At the r²SCAN level, the Ge_Si–C_O complex in alpha-quartz silica (space group No. 154) (in its lowest form at each charge) (remark: not checked against measurements) shows a relaxation volume at charge -1, Fermi level at the top of the valence band of 12.9 Å3 and a trace of the relaxation volume tensor for q = -1, E_F at the CBM of -2.0 Å3. At the HSE level, a defect pair of silicon-site vanadium and carbon-site fluorine in 4H-silicon carbide (in its lowest form at each charge) (remark: not checked against measurements) shows a relaxation volume at charge -1, Fermi level at the top of the valence band of 9.8 Å3, a trace of the relaxation volume tensor for q = -1, E_F at the CBM of 9.5 Å3, a strain derivative of the defect formation energy, dE_f/dε, for biaxial tension in the (001) plane, q = -1, E_F at the VBM of 7 meV/%, a strain derivative of the defect formation energy for uniaxial stress along [100] (tensile strain positive), charge state -1, E_F at the VBM, minimum over defect orientations of -32 meV/% and a max ∂E_form/∂ε for [100] uniaxial stress, tension positive, maximum taken over orientations, charge state q = -1, ε_F = VBM of 21 meV/%. According to HSE, the V_Al–Sn_Al complex in zinc-blende aluminum arsenide (in the lowest form on its migration path) (remark: a rival form or path lies close; not checked against measurements) has a relaxation volume at charge -2, Fermi level at the top of the valence band of -3.4 Å3 and a trace of the relaxation volume tensor for q = -2, E_F at the CBM of 3.5 Å3. According to r²SCAN, Pᵢ in titanium disilicide (space group No. 63) (another low site, P takes a site of Si and pushes that atom out, P next to 3 Si and 4 Ti, host Si displaced off the lattice sites, 0.38 Å from the nearest ideal Si site) (remark: rough, from a coarse k-mesh) has a trace of the relaxation volume tensor of 20.0 Å3. At the DD-r²SCAN level, the F_O–F_O complex in bromellite (beryllium oxide) (in its lowest form at each charge) (remark: the pair may not be bound; not checked against measurements) shows a relaxation volume at charge +2, Fermi level at the top of the valence band of 4.9 Å3, a trace of the relaxation volume tensor for q = +2, E_F at the CBM of 21.2 Å3, a strain derivative of the defect formation energy, dE_f/dε, for biaxial tension in the (001) plane, q = +2, E_F at the VBM of -8 meV/%, a strain derivative of the defect formation energy for uniaxial stress along [100] (tensile strain positive), charge state +2, E_F at the VBM, minimum over defect orientations of -4 meV/% and a max ∂E_form/∂ε for [100] uniaxial stress, tension positive, maximum taken over orientations, charge state q = +2, ε_F = VBM of 0 meV/%. According to r²SCAN, Ar migration by the interstitial mechanism in Ta2N (space group P-31m) (at the highest saddle for diffusion within the (001) plane, Ar next to 6 Ta and 4 N) (remark: rough, from a coarse k-mesh) has a trace of the relaxation volume tensor of 17.1 Å3. At the r²SCAN level, interstitial K in cubic Y2O3 (space group Ia-3) (in the lowest form on its migration path) (remark: not checked against measurements) shows a relaxation volume at charge +1, Fermi level at the top of the valence band of 13.8 Å3 and a trace of the relaxation volume tensor for q = +1, E_F at the CBM of 18.1 Å3. According to DD-r²SCAN, the Li_Ga–As_N complex in wurtzite gallium nitride (in its lowest form at each charge) (remark: not checked against measurements) has a relaxation volume at charge -1, Fermi level at the top of the valence band of 13.8 Å3, a trace of the relaxation volume tensor for q = -1, E_F at the CBM of 7.7 Å3, a strain derivative of the defect formation energy, dE_f/dε, for biaxial tension in the (001) plane, q = -1, E_F at the VBM of -357 meV/% and a first derivative of the defect formation energy with respect to tensile strain, [100] uniaxial stress, q = -1, Fermi level pinned at the top of the valence band of -120 meV/%. At the r²SCAN level, the rearranged defect that replaces one Al with O in ruthenium aluminide (space group No. 221) (remark: it's magnetic in only some functionals) shows a ΔV_rel, 216-site supercell of 6.5 Å3, a shortest defect–Al distance of 1.78 Å and a Q_Bader(O), defect atom of -1.48 e. At the HSE level, Zr_Ga in CuAu-I ordered In₀.₅Ga₀.₅As (space group No. 115) (an ordered alloy, in its lowest form at each charge) (remark: not checked against measurements) shows a relaxation volume at charge +1, Fermi level at the top of the valence band of 14.0 Å3, a trace of the relaxation volume tensor for q = +1, E_F at the CBM of 30.6 Å3, a strain derivative of the defect formation energy, dE_f/dε, for biaxial tension in the (001) plane, q = +1, E_F at the VBM of -114 meV/% and a slope of defect formation energy vs. tensile strain, uniaxial stress loading along tetragonal [100], charge +1, Fermi level at VBM of -56 meV/%. According to r²SCAN, the Sn_Hf–S_O complex in m-hafnium oxide (in its lowest form at each charge) (remark: not checked against measurements) has a relaxation volume at charge +2, Fermi level at the top of the valence band of 6.2 Å3, a trace of the relaxation volume tensor for q = +2, E_F at the CBM of 7.9 Å3, a strain derivative of the defect formation energy, dE_f/dε, for biaxial tension in the (001) plane, q = +2, E_F at the VBM of -181 meV/% and a first derivative of the defect formation energy with respect to tensile strain, [100] uniaxial stress, q = +2, Fermi level pinned at the top of the valence band of 0 meV/%. According to r²SCAN, Coᵢ in rutile tin dioxide (in the lowest form on its migration path) (remark: not checked against measurements) has a relaxation volume at charge +3, Fermi level at the top of the valence band of 6.7 Å3 and a trace of the relaxation volume tensor for q = +3, E_F at the CBM of 32.4 Å3. According to DD-r²SCAN, Ga on Zr's site next to interstitial F in monoclinic ZrO2 (space group P21/c) (in its lowest form at each charge) (remark: not checked against measurements) has an Ω_rel at q = 0 of 5.3 Å3, a strain derivative of the formation energy in charge state 0 under tensile biaxial strain in the (001) plane of 181 meV/% and a slope of defect formation energy vs. axial tensile strain, uniaxial stress in the [100] direction, q = 0 of -30 meV/%. According to r²SCAN, Hf_Ga in cubic gallium arsenide (in its lowest form at each charge) has a relaxation volume at charge +1, Fermi level at the top of the valence band of 13.6 Å3, a trace of the relaxation volume tensor for q = +1, E_F at the CBM of 31.3 Å3, a strain derivative of the defect formation energy, dE_f/dε, for biaxial tension in the (001) plane, q = +1, E_F at the VBM of -70 meV/% and a first derivative of the defect formation energy with respect to tensile strain, [110] uniaxial stress, q = +1, Fermi level pinned at the top of the valence band of -35 meV/%. According to DD-r²SCAN, the Ti_Al–Hf_Al complex in 2H-aluminum nitride (in its lowest form at each charge) (remark: not checked against measurements) has an Ω_rel at q = 0 of 14.3 Å3, a strain derivative of the formation energy in charge state 0 under tensile biaxial strain in the (001) plane of -360 meV/%, a strain sensitivity of the defect formation energy under [100] uniaxial tensile stress, signed minimum over orientations (q = 0) of -160 meV/% and a maximum ∂E_form/∂ε over orientations, uniaxial tension along [100] with lateral relaxation, charge state 0 of -79 meV/%. At the HSE level, the Hᵢ–C_P complex in ZB indium phosphide (in its lowest form at each charge) shows an Ω_rel at q = 0 of -7.1 Å3, a strain derivative of the formation energy in charge state 0 under tensile biaxial strain in the (001) plane of 28 meV/%, a strain sensitivity of the defect formation energy under [110] uniaxial tensile stress, signed minimum over orientations (q = 0) of -3 meV/% and a maximum ∂E_form/∂ε over orientations, uniaxial tension along [110] with lateral relaxation, charge state 0 of 32 meV/%.